At the r²SCAN level, VRh (210) in Pm-3m (remark: perhaps lowered by a distortion) shows a surface energy per unit area of 2.37 J/m².
At the GGA-PBEsol level, the (100) surface of Ti4MnAl3 in P4/mmm shows a surface energy per unit area of 1.96 J/m².
At the r²SCAN+rVV10 level, the (101) face of Mg4Si2O7(NH2)(OH) in Cm shows a surface energy per unit area of 0.90 J/m².
At the r²SCAN level, FeRu (0001) in R-3m shows a surface energy per unit area of 2.51 J/m².
At the r²SCAN level, ScNi3B (100) in Pm-3m (no spin) (remark: perhaps lowered by a distortion) shows a surface energy per unit area of 1.88 J/m².
According to GGA-PBEsol, the (20-21) surface of ZrTiVMn3 in P63mc (no spin) has a surface energy per unit area of 2.95 J/m².
At the r²SCAN level, Ni5Zn (11-21) in P63/mcm shows a surface energy per unit area of 2.11 J/m².
According to r²SCAN+rVV10, the (213) surface of CdIn2SnBi4 in I-42m has a surface energy per unit area of 0.52 J/m².
According to r²SCAN, the (10-16) surface of Li3YMn2Zr2N6 in P3m1 (remark: may be polar) has a surface energy per unit area of 1.29 J/m².
According to r²SCAN, orthorhombic CaMoO3 (110) has a surface energy per unit area of 1.42 J/m².
According to r²SCAN, Fe4Co4C (112) in I4/mmm has a surface energy per unit area of 2.41 J/m².
According to r²SCAN+rVV10, In2Ge2Te (100) in I41/amd has a surface energy per unit area of 0.70 J/m².
At the r²SCAN+rVV10 level, CaY2S4 (130) in Cmmm shows a surface energy per unit area of 0.70 J/m².
At the r²SCAN level, ScFe4Ga8 (100) in I4/mmm shows a surface energy per unit area of 1.08 J/m².
According to r²SCAN, Pd2Pt2In (010) in C2/c has a surface energy per unit area of 1.34 J/m².
At the r²SCAN level, the (11-24) surface of hexagonal MnPtGa in P63/mmc shows a surface energy per unit area of 1.37 J/m².
According to r²SCAN, LaHg2 (11-22) in P6/mmm has a surface energy per unit area of 0.76 J/m².
At the r²SCAN+rVV10 level, Hg3AsS4Cl (11-23) in P63mc shows a surface energy per unit area of 0.45 J/m².
At the r²SCAN level, the (101) surface of NaLiHgO2 in P4/nmm shows a surface energy per unit area of 0.17 J/m².
At the r²SCAN level, Cu2OsRe3S8 (100) in I-42m shows a surface energy per unit area of 0.52 J/m².
At the r²SCAN level, HfPtAl (210) in F-43m shows a surface energy per unit area of 1.55 J/m².
At the r²SCAN+rVV10 level, the (11-1) surface of TlGaSe2 in Cc shows a surface energy per unit area of 0.40 J/m².
According to r²SCAN, cubic BAs (211) (remark: may be polar) has a surface energy per unit area of 1.91 J/m².
According to r²SCAN+rVV10, K3As (10-11) in P63/mmc has a surface energy per unit area of 0.31 J/m².
According to r²SCAN, Ta2B2C (20-23) in P-6m2 has a surface energy per unit area of 3.20 J/m².
According to r²SCAN, the (103) face of Zr2(BO4)(PO4) in I-4 has a surface energy per unit area of 0.95 J/m².
At the r²SCAN level, Mn3Co (021) in Cmcm shows a surface energy per unit area of 1.97 J/m².
According to r²SCAN, CNCl (210) in Pmmn has a surface energy per unit area of 0.04 J/m².
At the r²SCAN level, MnP-type PtGe (011) shows a surface energy per unit area of 0.96 J/m².
At the r²SCAN level, GaTi4SbO12 (100) in Fdd2 shows a surface energy per unit area of 0.98 J/m².
At the r²SCAN level, the (01-15) surface of Zr2Nb4Mn7 in R-3m shows a surface energy per unit area of 2.29 J/m².
At the GGA-PBEsol level, V2Ru3Sb (0001) in P-3m1 shows a surface energy per unit area of 1.18 J/m².